Calculated properties

amorphous SiO2 with 4.1 OH per nm², C atom (in a molecule with no bond to the surface; bonded to H and 2 C) of intact adsorbed acetylacetone (enol), coverage 0.69 per nm² by r2SCAN on r2SCAN+rVV10 geometries (remark: one small patch, and a learned potential made the glass; the surface is metastable, as it has a lower form) -> net Bader charge of the carbon atom in the ground state 0.16 e, atoms-in-molecules (AIM) charge on C with the core vacancy present and its charge counted -1.28 e, change in adsorbate Bader electron population from the ground state to the core-hole state (overestimates electron transfer) 0.07